DFT results

According to DFT-r2SCAN, BaNi5P2 in Immm, #71 has a V/N of 14.6 Å3/atom.